{"compound": "BaSrPdAl", "space_group": "R3m", "system": "(11-20) surface, 11.0 Å film", "method": "DFT (r2SCAN)", "mean distance to the nearest neighbour [Å]": 2.857, "distance between the film's outermost nuclei [Å]": 9.483, "shortest distance between two atoms [Å]": 2.436}